Fe4CoGa (P4/mmm, tetragonal)
functional: DFT-r2SCAN
density: 8.17 g/cm³
energy above competing phases: 80 meV/atom
cohesive energy: 4.45 eV/atom
states at Fermi level: 0.54 per eV per atom

GdCuO2 (R-3m, rhombohedral)
functional: r2SCAN+U+rVV10
largest atomic moment: 6.85 μB
magnetisation: 0.00 T
lead of parallel spins over the best other order: -5 meV per magnetic atom